First-principles data

LAK run on Nb3Si5C8 [P3m1], at 3 GPa finished: DOS near EF (about ±0.4 eV) = 0.314 states/eV per atom
DFT (PBEsol) run on MnPt2Ni8 [C2/m] finished: DOS near EF (about ±0.4 eV) = 1.419 states/eV per atom, electron spin polarization in an energy window around EF = -26.67 %, largest atomic spin magnetic moment = 3.143 μB
DFT-LDA run on Nb2CN [P-3m1], +1.5% biaxial strain in the (10-10) plane finished: DOS near EF (about ±0.4 eV) = 0.414 states/eV per atom
hybrid DFT (HSE06) run on CrMo3V8 [C2/m, no. 12], +1.5% biaxial strain in (100), no Poisson relaxation finished: DOS near EF (about ±0.4 eV) = 0.876 states/eV per atom, strain energy = 9.651 meV/atom, half-trace of the in-plane stress tensor (compression negative) = 7.383 GPa
DFT (PBEsol) run on Cu4SSeSn2Te4 [Cm, no. 8], at the lattice parameters of Cu4Ge2SeSTe4 finished: DOS near EF (about ±0.4 eV) = 0.214 states/eV per atom
DFT (PBEsol) run on CV2 [Pbcn] finished: DOS near EF (about ±0.4 eV) = 0.662 states/eV per atom
HSE12 run on Fe7Re6 [R-3m, no. 166] finished: DOS near EF (about ±0.4 eV) = 0.435 states/eV per atom, electron spin polarization in an energy window around EF = -21.71 %, largest atomic spin magnetic moment = 3.136 μB
DFT (r2SCAN) run on Fe2Mn5Pd7 [P4/mmm, no. 123], at the lattice parameters of Mn5Fe2Ni7 finished: DOS near EF (about ±0.4 eV) = 0.560 states/eV per atom, electron spin polarization in an energy window around EF = -61.32 %, largest atomic spin magnetic moment = 3.973 μB
rev-vdW-DF2 run on CoFe3Ni4 [I4/mmm, no. 139] (remark: doubtful) finished: DOS near EF (about ±0.4 eV) = 0.852 states/eV per atom, electron spin polarization in an energy window around EF = -36.39 %, largest atomic spin magnetic moment = 2.666 μB
AM05 run on Au8Fe3 [C2/m, no. 12] finished: DOS near EF (about ±0.4 eV) = 0.913 states/eV per atom, electron spin polarization in an energy window around EF = -69.25 %, largest atomic spin magnetic moment = 3.127 μB
mBEEF run on MnZn6 [Cmmm, no. 65] finished: DOS near EF (about ±0.4 eV) = 0.375 states/eV per atom, electron spin polarization in an energy window around EF = -41.72 %, largest atomic spin magnetic moment = 3.442 μB
hybrid DFT (HSE06) run on AlMnNb [P6_3/mmc, no. 194], magnetic ordering: ferromagnetic finished: DOS near EF (about ±0.4 eV) = 0.440 states/eV per atom, electron spin polarization in an energy window around EF = 18.66 %, largest atomic spin magnetic moment = 4.004 μB